Simulation summary

formula	space group	theory	Sr NQCC (absolute value) [MHz]	highest-frequency Sr NQR line [MHz]	electric field gradient Vzz at In [×10²¹ V/m²]	In-site field-gradient asymmetry parameter	In NQCC (absolute value) [MHz]	highest-frequency In NQR line [MHz]
LiSrIn	Imma	DFT-r2SCAN	13.3	2.17	10.4	0.13	194	32.2